{"compound": "KDy(CO3)2", "space_group": "C2/c", "system": "(110) surface, ending in O over K", "method": "r2SCAN", "remark": "4f levels left out", "position of filled surface states above the valence band edge [eV]": 0.65, "azimuthally averaged tensile surface stress [N/m]": 0.7}
{"compound": "Sr2MgReO6(31-1) slab", "space_group": "C2/m", "system": "O-terminated, with O beneath", "method": "r2SCAN", "E_vac − EF [eV]": 3.76}
{"compound": "ordered Sr0.75Ca0.25HfO3", "space_group": "Pm", "system": "V(Ca) defect", "method": "r2SCAN with HSE06 band edges", "charge-state transition level (2+/+) referenced to the VBM [eV]": 0.28, "charge-state transition level (2+/+) under the CBM [eV]": 5.62, "charge-state transition level (−/2−) referenced to the VBM [eV]": 1.22, "charge-state transition level (−/2−) under the CBM [eV]": 4.69}
{"compound": "GeP2", "space_group": "Pbam", "system": "(010) surface, ending in P over P and P, from the bulk band edges", "method": "HSE06", "ionization potential [eV]": 5.69}
{"compound": "Mn3Nb(PO4)4", "space_group": "P1", "system": "(101) surface, ending in 2 O over O, from the bulk band edges", "method": "r2SCAN+U", "ionization potential [eV]": 7.12}
{"compound": "Sc0.875Y0.125AlO3", "space_group": "Pnma", "system": "random alloy", "method": "HSE06", "computed band gap [eV]": 6.56}
{"compound": "rhombohedral Cr2S3", "space_group": "R-3", "system": "(11-26) surface, ending in 3 S over Cr, from the bulk band edges", "method": "HSE06", "ionization potential [eV]": 6.17}
{"compound": "ZrNb3O6", "space_group": "R-3", "system": "(21-34) surface, ending in ZrNb3O6 over ZrNb3O6", "method": "r2SCAN", "azimuthally averaged tensile surface stress [N/m]": 1.5}
{"compound": "SrMg4Ga(010) slab", "space_group": "Cmcm", "system": "terminated by half a plane of Mg, with Mg beneath", "method": "r2SCAN", "outward displacement of the outermost Mg atoms relative to the slab centre [Å]": -0.32}
{"compound": "zinc-blende gallium antimonide", "system": "(Si(Sb) + V(Ga)) complex", "method": "r2SCAN", "remark": "Si_Sb–v_Ga can rearrange into a lower defect", "E_bind (energy cost of separating the pair) for (Si(Sb)–V(Ga)) (q = -3) formed from Si(Sb) (q = -1) + V(Ga) (q = -2) [eV]": -0.68}
{"compound": "Pd3Pt2Ag(101) slab", "space_group": "P4/mmm", "system": "PdPt-terminated, with PdAg beneath", "method": "r2SCAN", "azimuthally averaged tensile surface stress [N/m]": 1.8}
{"compound": "AlSbO3", "space_group": "R-3", "method": "HSE06", "computed bandgap in the monolayer limit [eV]": 5.11}